We ran PBEsol on Pca2₁ HfO2 with 6.25% Si on the cation sites (stress-free, one quasi-random Hf30Si2O64 cell, single domain, axis 1 the long one and 3 along the polarization as counted from fluorite) (remark: not checked against measurements) and found that its 33 component of the piezoelectric stress tensor e is -1.84 C/m², its 31 component of the piezoelectric stress tensor e is -2.44 C/m², its 32 component of the piezoelectric stress tensor e is -1.55 C/m², its 15 component of the piezoelectric stress tensor e is -0.59 C/m² and its 24 component of the piezoelectric stress tensor e is 0.86 C/m². When the reaction AlBrI* → AlBr* + I* on Al-terminated γ-TiAl(110) is calculated with RPBE//rev-vdW-DF2, the forward activation barrier from the adsorbed reactant is 0.24 eV. When the reaction O-H* + Mo(NtBu)2(NMe2)2 → O-Mo(NtBu)(NHtBu)(NMe2)2* (Mo(NtBu)2(NMe2)2 = bis(tert-butylimido)bis(dimethylamido)molybdenum) on hydroxylated m-ZrO2(-111) with 4.5 bridging OH/nm² (1.33 nm² cell) is calculated with optB88-vdW//r2SCAN+rVV10 (remark: r2SCAN+rVV10 missed its lab check on barriers), the ΔETS (vs. separated reactants) is -1.81 eV. When CH2⁻ formation from C2H5 by gas-phase DEA with loss of neutral CH3 (parent molecule: ethyl radical) is calculated with CCSD(T)//ωB97X-D3(BJ) (remark: not checked against measurements), the thermodynamic threshold (T = 0 K) is 3.56 eV.